Within RPBE on rescaled r2SCAN geometries, H_i in NiSi2 (Fm-3m, no. 225) (p(H2) = 1 bar, compound formation neglected) (remark: not checked against measurements) is found to have a log10 of the solubility in H atoms per host atom (100 °C) of -25.4, a log10 of the solubility in H atoms per host atom (400 °C) of -15.1 and a log10 of the solubility in H atoms per host atom (800 °C) of -10.3.